| Crystal | Symmetry | Case | Method | Remark | Result |
|---|---|---|---|---|---|
| rhombohedral K4 Sb2 Zn1 | R-3m, No. 166 | - | GGA-PBEsol | - | C33 34.58 GPa; C44 2.65 GPa; Poisson's ratio (Voigt–Reuss–Hill average) 0.313; vL (polycrystal) 2.833 km s⁻¹; aggregate shear-wave velocity VS 1.479 km s⁻¹; elastic Debye temperature θD 142.2 K |
| Ti3Co2Al | P4/mmm | (110) surface, 6.0 Å film | MACE-MPA-0 (machine-learned potential) | - | surface energy γ 1.81 J/m² |
| tetragonal Au2 Ta3(001) surface | I4/mmm, No. 139 | film 22.8 angstroms in thickness | PET-MAD-S 1.6 (machine-learned potential) | - | surface energy γ 1.55 J/m² |
| monoclinic Fe2 Ir1(001) surface | C2/m, No. 12 | film 17.5 angstroms in thickness | r²SCAN | - | average nearest-neighbor distance 2.513 Å; film thickness measured between the outermost atomic centers 15.86 Å; shortest interatomic distance 2.477 Å |
| orthorhombic Ca2 Ga1 Si1 | Amm2, No. 38 | - | MACE-MPA-0 (machine-learned potential) | - | heat of formation -0.52 eV per atom |
| P4 Pd2 Sr1 | - | thin (100)-oriented layer, thickness ≈ 10 Å, indices referred to the ordered cell, As substituted for the outermost P | HSE | - | computed bandgap 0.00 eV |
| tetragonal Cr1 Ta3 W4 | P4/mmm, No. 123 | Mo atom occupying a W lattice site (Mo_W) (14-fold site), on 1 of 16 sublattice sites | r²SCAN+SOC | - | substitution energy -0.08 eV |
| orthorhombic Mo11 Ti1 | Cmmm, No. 65 | - | r²SCAN | - | volume 15.6 A^3/atom |
| trigonal Ag1 F6 K1 Si1 | P312, No. 149 | neutral K self-interstitial (Kᵢ), 27-atom supercell, elemental reference states | HSE | doubtful: it includes the strain energy of another functional's geometry | E_form -0.43 eV |
| tetragonal Br1 I1 O2 Y2 | P4mm, No. 99 | - | MACE-MPA-0+D3(BJ) (machine-learned potential) | doubtful: it relaxed to a cell whose proportions differ from the given one's by over 8% | C44 31.77 GPa; Poisson's ratio (Voigt–Reuss–Hill average) 0.217 |
| monoclinic Bi1 Ca1 O3(010) surface | P2₁/c, No. 14 | film 12.0 angstroms in thickness | r²SCAN | - | computed bandgap 2.21 eV |
| tetragonal nickel germanate (Ni₂GeO₄) | I4₁/amd, No. 141 | In atom occupying a Ge lattice site (In_Ge), on 1 of 4 sublattice sites | HSE | - | computed largest Eg near the Fermi energy 2.322 eV; computed HOMO-LUMO energy gap ΔEHL 0.000 eV; total spin moment per cell 15 μ_B; max. atomic spin moment ms 1.704 μ_B |
| CaRuPd2Ga4 | R-3m | neutral Ga-on-Pd antisite, 32-atom cell, from the pure elements | GGA-PBEsol | - | E_form 0.95 eV |
| YbAu3 | Pmmn | (100) surface, 4.9 Å film | r²SCAN | - | surface energy γ 0.82 J/m² |
| hexagonal C1 N1 Ta2(11-20) surface | P-6m2, No. 187 | film 4.5 angstroms in thickness | MS1 | - | electron work function 4.08 eV |
| Ni2 W1 | - | thin (110)-oriented layer, film thickness ~11 Å, {111}-oriented with respect to the parent cubic axes, Co in place of the outermost Ni | GGA-PBEsol | doubtful | max. atomic spin moment ms 0.409 μ_B |
| InNbO4 | P2/c | As substituting for Nb, 1 in 4 | r²SCAN | - | lattice parameter along the a axis 4.822 Å; unit cell dimension b 5.727 Å; c-axis lattice parameter 5.102 Å; average distance from the dopant site to its 6 nearest neighbors 1.870 Å; change in average atomic volume -2.972 % |
| rhombohedral N3 Ti4(11-20) surface | R-3m, No. 166 | film 4.5 angstroms in thickness | MACE-MPA-0 (machine-learned potential) | - | surface energy γ 2.44 J/m² |
| hexagonal Ga5 Ir1 Zr3(10-10) surface | P-62m, No. 189 | film 5.7 angstroms in thickness | BEEF-vdW | - | electronic density of states near the Fermi level (within about 0.2 eV) 0.645 states/eV per atom |
| trigonal Al4 As3 Ga2 P3 | P3m1, No. 156 | - | HSE | - | computed largest Eg near the Fermi energy 1.963 eV; computed HOMO-LUMO energy gap ΔEHL 1.963 eV |
| Ta2AlO6 | P42/mnm | (001) surface, 13.4 Å film | optB88-vdW | - | electron work function 5.18 eV |
| rhombohedral Ga1 La1 Pd2(11-20) surface | R-3m, No. 166 | film 8.8 angstroms in thickness | r²SCAN+SOC | - | electron work function 3.77 eV |
| tetragonal Al2 Ir1 Ru3 Ti2 | P4/mmm, No. 123 | - | LDA | - | electronic density of states near the Fermi level (within about 0.4 eV) 0.357 states/eV per atom |
| cubic Au1 Bi1 Pd2 | Fm-3m, No. 225 | - | HSE | - | computed bandgap 0.00 eV |